At the r2SCAN+rVV10 level, the reaction O-H* + Ru(tmm)(CO)3 → O-Ru(CO)3(tmm·H)* (Ru(tmm)(CO)3 = tricarbonyl(trimethylenemethane)ruthenium) at a full inhibitor layer of aniline (bound by aniline + OH* → C6H6N* + H2O; 4.3 per nm²) on amorphous InGaZnO<sub>4</sub> with 6.9 OH/nm² (lateral cell area: 1.16 nm²) (remark: not checked against measurements; from a constrained structure, not a true saddle; one patch of a glass that a learned potential made; the slab has a lower form) shows an E<sub>TS</sub> − E(separated reactants) of 2.95 eV, a reaction barrier from the adsorbed state of 3.53 eV and an E<sub>TS</sub>(inhibited) − E<sub>TS</sub>(uninhibited), each at its best site of 2.66 eV.
At the rev-vdW-DF2//r2SCAN+rVV10 level, the reaction O-H* + MoO2Cl2 → O-MoO2Cl* + HCl on Si<sub>0.5</sub>Ge<sub>0.5</sub>(100) with Si–Ge dimers each carrying OH on the Si and H on the Ge, the OH alternating sides along the row (lateral cell area: 1.22 nm²) (remark: r2SCAN+rVV10 missed its lab check on barriers; one random arrangement of the alloy) shows an E<sub>TS</sub> − E(separated reactants) of -0.18 eV.
At the rev-vdW-DF2//r2SCAN+rVV10 level, the reaction C4H10N* + H2 → BuNH2 + H* at a full inhibitor layer of butylamine (bound by BuNH2 → C4H10N* + ½ H2; 5.9 per nm²) on pristine Mo(110) (lateral cell area: 1.54 nm²) (remark: r2SCAN+rVV10 missed its lab check on layers' densities and losses; a barrierless path may exist; a higher saddle may lie on the way) shows an E<sub>TS</sub> − E(separated reactants) of 0.32 eV and a largest E<sub>a</sub> from a path minimum of 1.54 eV.
At the r2SCAN+rVV10 level, the reaction [C6H6N]* + MoCl5 → Cl* + [C6H6N]MoCl4 at a full inhibitor layer of aniline (bound by aniline → C6H6N* + H*; 3.6 per nm²) on clean CoSi<sub>2</sub>(111) whose top three atomic planes are Si, Co and Si, in that order (lateral cell area: 1.10 nm²) (remark: not checked against measurements; an unconfirmed saddle) shows an E<sub>TS</sub> − E(separated reactants) of 0.44 eV.
According to r2SCAN+rVV10, the reaction HfCl4 → HfCl3* + Cl* at a full inhibitor layer of butyltrihydroxysilane (bound by Si(nBu)(OH)3 → SiC4H11O3* + ½ H2; 5.1 per nm²), less one molecule per cell, on pristine Ru(0001) (lateral cell area: 1.57 nm²) (remark: not checked against measurements; the reference layer relaxed to a lower form; the top may be a constrained point on the way into the layer) has an E<sub>TS</sub> − E(separated reactants) of 0.11 eV and an E<sub>TS</sub>(inhibited) − E<sub>TS</sub>(uninhibited), each at its best site of 2.93 eV.
According to rev-vdW-DF2//r2SCAN+rVV10, the reaction [C6H5O3P]H* + HfCl4 → [C6H5O3P]HfCl3* + HCl at a full inhibitor layer of phenylphosphonic acid (bound by PhPO3H2 + OH* → PC6H6O3* + H2O; 3.4 per nm²), less one molecule per cell, on amorphous SiO2 with 4.1 OH per nm² (1.45 nm² cell) (remark: not checked against measurements; from a constrained structure, not a true saddle; one patch of a glass that a learned potential made; the constraint may raise the top; the products lie above the transition state; the slab has a lower form) has an E<sub>TS</sub> − E(separated reactants) of -1.30 eV.
According to RPBE//r2SCAN+rVV10, the reaction Ru(EtCp)2 → Ru(EtCp)* + EtCp* (Ru(EtCp)2 = bis(ethylcyclopentadienyl)ruthenium) on pristine Ir(111) (lateral cell area: 1.02 nm²) (remark: r2SCAN+rVV10 missed its lab check on barriers; a higher saddle may lie on the way; crowded by its periodic images) has an E<sub>TS</sub> − E(separated reactants) of 1.17 eV.
At the ωB97M-V//r2SCAN+rVV10 level, the reaction Hf(NMe2)4 → HfC8H24N4(H)* (in which the surface's O-H bond parts, with what it took from the surface in brackets; Hf(NMe2)4 = tetrakis(dimethylamido)hafnium) at a full inhibitor layer of 1,2-ethanedithiol (bound by ethanedithiol + OH* → C2H5S2* + H2O; 3.3 per nm²) on amorphous HfO<sub>2</sub> with 6.7 OH/nm² (lateral cell area: 1.19 nm²) (remark: not checked against measurements; one patch of a glass that a learned potential made) shows an E<sub>TS</sub> − E(separated reactants) of -0.37 eV and a reaction barrier from the adsorbed state of 0.64 eV.
According to r2SCAN+rVV10, the reaction O-H* + MoCl5 → O-MoCl4* + HCl at a full inhibitor layer of butanal (bound by butanal + H* → C4H9O*; 3.0 per nm²), less one molecule per cell, on hydroxylated m-ZrO<sub>2</sub>(-111) slab carrying 4.5 bridging OH per nm² (lateral cell area: 1.33 nm²) (remark: not checked against measurements) has an E<sub>TS</sub> − E(separated reactants) of -0.98 eV, a reaction barrier from the adsorbed state of 0.62 eV, an E<sub>TS</sub>(inhibited) − E<sub>TS</sub>(uninhibited), each at its best site of 1.11 eV, a ΔE<sub>r</sub> for forming the adsorbed products from the non-interacting reactants of -1.87 eV and a reaction energy to the fully separated products, referenced to the separated reactants of -1.47 eV.
At the optB88-vdW//r2SCAN+rVV10 level, the reaction ZrCl4 → ZrCl3* + Cl* at a full inhibitor layer of butanethiol (bound by BuSH → C4H9S* + ½ H2; 6.1 per nm²) on pristine W(110) (lateral cell area: 1.48 nm²) (remark: not checked against measurements; the top may be a constrained point on the way into the layer) shows an E<sub>TS</sub> − E(separated reactants) of 3.57 eV.
According to optB88-vdW//r2SCAN+rVV10, the reaction [C6H6N]* + HfCp2Me2 → Me* + [C6H6N]Hf(C5H5)2Me (HfCp2Me2 = bis(cyclopentadienyl)dimethylhafnium) at a full inhibitor layer of aniline (bound by aniline → C6H6N* + ½ H2; 5.4 per nm²) on pristine Cu(111) (lateral cell area: 1.48 nm²) (remark: not checked against measurements; a higher saddle may lie on the way; a surface atom is drawn up, over an unknown barrier; an inhibitor lifts off the surface, over an unknown barrier; includes a rearrangement of the surface; the top may be a constrained point on the way into the layer) has an E<sub>TS</sub> − E(separated reactants) of 0.88 eV.
At the HSE06-D3(BJ)//r2SCAN+rVV10 level, the reaction N-H* + HfCl4 → N-HfCl3* + HCl at a full inhibitor layer of (3-aminopropyl)triethoxysilane (bound by APTES → SiC9H22NO3* + H*; 1.7 per nm²), less one molecule per cell, on amorphous Si<sub>3</sub>N<sub>4</sub> with surface densities of 4.3 NH<sub>2</sub> and 4.3 NH per nm² (lateral cell area: 1.16 nm²) (remark: not checked against measurements; an unconfirmed saddle; its edge-sharing tetrahedra may be unusually reactive; one patch of a glass that a learned potential made; the slab has a lower form) shows an E<sub>TS</sub> − E(separated reactants) of -1.93 eV, a reaction barrier from the adsorbed state of 0.73 eV and an E<sub>TS</sub>(inhibited) − E<sub>TS</sub>(uninhibited), each at its best site of -0.43 eV.
According to r2SCAN+rVV10, the reaction O-H* + Ru(EtCp)2 → O-Ru(EtCp)* + EtCpH (Ru(EtCp)2 = bis(ethylcyclopentadienyl)ruthenium) at a full inhibitor layer of (dimethylamino)trimethylsilane (bound by SiMe3(NMe2) + H* → SiC3H9* + C2H7N; 2.8 per nm²) on hydroxylated wurtzite ZnO(0001), with 5.6 bridging OH per nm² (1.44 nm² cell) (remark: not checked against measurements; from a constrained structure, not a true saddle; the polar slab has an unscreened field) has an E<sub>TS</sub> − E(separated reactants) of 4.39 eV, a reaction barrier from the adsorbed state of 4.90 eV and an E<sub>TS</sub>(inhibited) − E<sub>TS</sub>(uninhibited), each at its best site of 3.63 eV.
At the optB88-vdW//r2SCAN+rVV10 level, the reaction Ru(tmm)(CO)3 → Ru(tmm)(CO)2* + CO (Ru(tmm)(CO)3 = tricarbonyl(trimethylenemethane)ruthenium) at a full inhibitor layer of butanethiol (bound by BuSH + OH* → C4H9S* + H2O; 5.8 per nm²), less one molecule per cell, on OH-terminated hexagonal La<sub>2</sub>O<sub>3</sub>(0001) at a coverage of 10.0 OH nm⁻² (lateral cell area: 1.20 nm²) (remark: not checked against measurements; from a constrained structure, not a true saddle; the slab has a lower form; the surface has many forms, and lower ones may exist) shows an E<sub>TS</sub> − E(separated reactants) of 3.04 eV, a reaction barrier from the adsorbed state of 3.90 eV and an E<sub>TS</sub>(inhibited) − E<sub>TS</sub>(uninhibited), each at its best site of 2.39 eV.
According to optB88-vdW//r2SCAN+rVV10, the reaction [C2H3O2]* + MoCl5 → Cl* + [C2H3O2]MoCl4* at a full inhibitor layer of acetic acid (bound by AcOH + OH* → C2H3O2* + H2O; 5.7 per nm²) on wurtzite CoO(0001) with 5.7 bridging OH per nm² (a model of cobalt's native oxide) (1.40 nm² cell) (remark: not checked against measurements; from a constrained structure, not a true saddle; its electronic state is in doubt; the top may be a constrained point on the way into the layer; this method nearly closes the oxide's gap) has an E<sub>TS</sub> − E(separated reactants) of 0.21 eV.
According to optB88-vdW//r2SCAN+rVV10, the reaction [C4H9S]* + HfCl4 → Cl* + [C4H9S]HfCl3 at a full inhibitor layer of butanethiol (bound by BuSH → C4H9S* + ½ H2; 7.0 per nm²), less one molecule per cell, on pristine Rh(111) (lateral cell area: 0.99 nm²) (remark: not checked against measurements; a higher saddle may lie on the way; from a constrained structure, not a true saddle; its electronic state is in doubt; r2SCAN+rVV10's magnetism here may be an artefact; the reference layer relaxed to a lower form) has an E<sub>TS</sub> − E(separated reactants) of 2.55 eV and a reaction barrier from the adsorbed state of 3.07 eV.